DFT results

Mo((CH3)3CN)2(HN(CH3)2)(NH) adsorbed on Mo/N-terminated β-Mo2N(001) by optB88-vdW//rev-vdW-DF2 (remark: the same calculation in rev-vdW-DF2 missed its lab check) → formation energy (against Mo(s), CH4(g), NH3(g) and H2(g)) 3.60 eV
amorphous InGaZnO4 (cooled at 270 K/ps), Ga atom (neighbours O at 1.87, 1.87 and 1.87 Å; H at 1.53 Å; nearest metal Zn at 3.02 Å; 1.53 Å from the defect) at an O vacancy holding one H (charge +1; as H on metal; the missing O was bonded to 1 In and 3 Zn; nearest metals Zn at 1.9 Å, Zn at 2.3 Å, In at 2.6 Å, Zn at 2.9 Å and Ga at 3.2 Å) by HSE06 on r²SCAN geometries (remark: such values missed their lab check; a learned potential made the glass; includes a lasting rearrangement of the glass) → quadrupole coupling C_Q of ⁷¹Ga -30.0 MHz, field-gradient asymmetry η 0.16
CoSi2 (Fm-3m, cubic), CaF2 prototype, tensile axis ∥ [100], constant hydrostatic P = 8 GPa, other σij relaxed, σ = ε = 0 under pressure alone by r2SCAN (remark: not checked against measurements; run without spin, though a magnetic state lies lower at the highest stress; approximate; only a few wavevectors were tested) → true stress at the first instability (by a soft phonon) 14.8 GPa, engineering tensile strain at the first instability 12.5 %
bare Cu(111) surface, P atom (bonded to 4 Cu of the surface) of reacted PCl3 (split into P (on Cu) and 3 × Cl (on Cu)), adsorbed at a surface density of 1.14 × 10¹⁴ per cm² by PBEsol ΔSCF on r²SCAN+rVV10 geometries (remark: not checked against measurements; other products may be lower) → core-level P 2p3/2 binding-energy shift (relative to P bonded to 3 Cl in gaseous PCl3, after adding the adsorbate-free surface's work function) -6.74 eV
HF adsorbed at 2.3 nm⁻² on hydroxylated bixbyite In2O3(111) bearing 3.4 bridge-bonded OH per nm², 1.78 nm² slab cell by r²SCAN+rVV10 (remark: a rebuilt layer, which a real surface needn't reach) → highest occupied level of the slab's upper half (relative to vacuum) -6.83 eV, lowest unoccupied level of the slab's upper half (relative to vacuum) -5.04 eV
the reactant complex of the gas-phase ligand exchange WOCl4 + AlH(CH3)2 → WH(O)Cl3 + Al(CH3)2Cl, singlet by ωB97M-V//ωB97X-D3(BJ) (remark: not checked against measurements) → enthalpy at 298 K relative to the separated reactants -96.8 kJ/mol
polar orthorhombic Hf0.5Zr0.5O2 (space group Pca2_1) with 6.25% of the cations replaced by La and 3.12% of the anions replaced by F, unstressed, one Hf15Zr15La2O62F2 special quasi-random structure, single-domain, long axis labelled 1, positive 3 along the polarization relative to the fluorite parent phase by LDA (remark: not checked against measurements) → piezoelectric constant e33 -1.62 C/m², piezoelectric constant e31 -1.24 C/m², piezoelectric constant e32 -1.34 C/m², piezoelectric constant e15 -0.15 C/m², piezoelectric constant e24 0.79 C/m²
a-HfO2 (6.7 OH/nm²), inhibitor layer of methanesulfonic acid (bound by MeSO3H + OH* → CH3SO3* + H2O), in-plane cell area 1.19 nm² by ωB97M-V//r²SCAN+rVV10 (remark: r2SCAN+rVV10 missed its lab check on layers' densities and losses; one patch of a glass that a learned potential made) → reaction energy per added molecule (from 0 to 0.8 per nm²) -1.43 eV, reaction energy per added molecule (from 0.8 to 1.7 per nm²) -1.31 eV, reaction energy per added molecule (from 1.7 to 2.5 per nm²) -1.27 eV, reaction energy per added molecule (from 2.5 to 3.3 per nm²) -0.94 eV, reaction energy per added molecule (from 3.3 to 4.2 per nm²) -0.64 eV, reaction energy per added molecule (from 4.2 to 5 per nm²) 0.00 eV
the gas-phase dissociative electron attachment e⁻ + Zn(OH)(acac) → Zn(OH)⁻ + acac, acac: acetylacetonato by ωB97M-V//ωB97X-D3(BJ) (remark: not checked against measurements) → thermochemical threshold energy at 0 K 2.53 eV
amorphous Ga-Zn oxide (Ga:Zn = 1:2), Ga atom (neighbours O at 1.86, 1.89, 2.01 and 2.07 Å; nearest metal Zn at 2.84 Å; 1.97 Å from the defect) with the most spin in its sphere at an O vacancy (charge +1; the missing O was bonded to 1 Ga and 3 Zn; nearest metals Ga at 2.0 Å, Zn at 2.1 Å, Zn at 2.3 Å, Zn at 2.4 Å and Zn at 3.5 Å) by r2SCAN (remark: not checked against measurements; a learned potential made the glass; this method's Ga and In couplings were 30 to 70% too small in two measured radicals; the isotropic part lacks core polarization; this form is never the stable one in HSE06) → isotropic ⁶⁹Ga hyperfine coupling 1514 MHz, principal ⁶⁹Ga hyperfine value (smallest in size) 1469 MHz, principal ⁶⁹Ga hyperfine value (middle in size) 1471 MHz, principal ⁶⁹Ga hyperfine value (largest in size) 1600 MHz
the gas-phase reaction Al(C2H5)2(acac) → AlH(C2H5)(acac) + C2H4, acac: acetylacetonate by PBE0-D3(BJ) (remark: not checked against measurements) → reaction enthalpy at 298 K 135.4 kJ/mol, reaction entropy at 298 K and 1 bar 157 J/(mol K)
monoclinic ZrO2 (P2_1/c, monoclinic), vacancy–vacancy defect pair (V_Zr–V_O), charge -1, spin 1/2, on the O site with 3 Zr at a mean 2.09 Å, about C1 symmetry, nucleus: O with 2 Zr at 1.93 to 2.00 Å, 2.82 Å from the atom with the most spin by PBEsol on HSE06 geometries (remark: this charge is never the stable one) → isotropic ¹⁷O hyperfine coupling a -9.19 MHz, axial ¹⁷O hyperfine coupling b (A∥ = a + 2b) -9.79 MHz, quadrupole coupling eQVzz/h of ¹⁷O 1.22 MHz, net spin on the atom (in its Voronoi cell) 0.063 electrons
hydrogenated amorphous silicon nitride (SiN:H) with 20% H (modelled as Si44N62H26), one Xe atom, at one cell's lowest site, centred 2.87 Å from the nearest atom of the undisturbed glass, closest contact Xe to H 2.88 Å by r²SCAN+rVV10 (remark: not checked against measurements; the glass is a bond-switching model) → solution energy (from the free gas, negative if bound) -0.49 eV, zero-point correction to the solution energy 0.01 eV
rhombohedral YOF (R-3m), C on Y's site by r²SCAN with HSE06 band edges (remark: an unsure finite-size correction; a charge may not be stable; the host's gap may be too narrow; this method missed its lab check) → transition level above valence band (-2/-3) 5.16 eV, transition level below conduction band (-2/-3) 1.48 eV
bcc Mo Σ5 (001) twist grain boundary containing N, Γ = 1/0.99 atoms/nm² by RPBE (remark: only its sign in r2SCAN was checked against measurements) → Rice-Wang change in the work of separation per solute atom (negative if embrittling) (solute left where the cleavage finds it) -0.20 eV
Nb3Ru5B2 (P4/mbm), r2SCAN structure by HSE06 + Boltzmann transport with a constant mean free path (remark: not checked against measurements) → transverse orbital magnetoresistance Δρ/ρ (averaged over three axes, with field times mean free path at 100 T nm) 0.50 %, transverse orbital magnetoresistance Δρ/ρ (averaged over three axes, with field times mean free path at 1000 T nm) 31 %, longitudinal orbital magnetoresistance Δρ/ρ (averaged over three axes, with field times mean free path at 100 T nm) 0.23 %, longitudinal orbital magnetoresistance Δρ/ρ (averaged over three axes, with field times mean free path at 1000 T nm) 11 %